[r²SCAN] tetragonal Mg2TeS (I-42d, tetragonal): density = 3.12 g/cm³, energy above competing phases = 45 meV/atom, cohesive energy = 3.49 eV/atom
[r²SCAN] orthorhombic barium silver tantalum oxide (Ba2AgTaO5) (Cmmm, orthorhombic): density = 7.31 g/cm³, cohesive energy = 5.92 eV/atom
[r2SCAN+rVV10] monoclinic tritin tetroxide (Sn3O4) (P2_1/c, monoclinic): density = 6.17 g/cm³, energy above competing phases = 25 meV/atom, cohesive energy = 4.76 eV/atom
[r²SCAN] orthorhombic manganese cobalt germanide (MnCoGe) (Pnma, orthorhombic): density = 7.96 g/cm³, energy above competing phases = 21 meV/atom, cohesive energy = 4.17 eV/atom, states at Fermi level = 0.16 per eV per atom